Simulation summary

* lithium manganese phosphide (LiMn2P2) (P-4m2, no. 115): r²SCAN total magnetic moment per atom 0.00 Bohr magnetons per atom
* sodium mercury arsenide (NaHgAs) (Pbcm, no. 57): r2SCAN+rVV10 total magnetic moment per atom 0.00 Bohr magnetons per atom
* AsTeI (P3m1): rev-vdW-DF2 total magnetic moment per atom 0.00 Bohr magnetons per atom
* stannous chlorofluoride (Pnma, no. 62): r²SCAN total magnetic moment per atom 0.00 Bohr magnetons per atom
* calcium aluminum selenide (CaAl2Se4) (I422, no. 97): r²SCAN total magnetic moment per atom 0.00 Bohr magnetons per atom
* scandium copper carbide (Sc2CuC) (P63/mmc, no. 194): GGA-PBE total magnetic moment per atom 0.00 Bohr magnetons per atom
* antifluorite diberyllium boride: r²SCAN total magnetic moment per atom 0.00 Bohr magnetons per atom
* yttrium rhodium silicide (YRhSi3) (I4mm, no. 107): GGA-PBEsol total magnetic moment per atom 0.00 Bohr magnetons per atom
* scandium rhodium phosphide (ScRhP) (P63/mmc, no. 194): r²SCAN total magnetic moment per atom 0.00 Bohr magnetons per atom
* Rb2InAlF6 (Cm): r2SCAN+rVV10 total magnetic moment per atom 0.00 Bohr magnetons per atom
* Cu2 Rb2 Se4 Si1 (C222, no. 21): r2SCAN+rVV10 total magnetic moment per atom 0.00 Bohr magnetons per atom
* yttrium indium arsenide (Y5In2As) (Amm2, no. 38): r²SCAN total magnetic moment per atom 0.00 Bohr magnetons per atom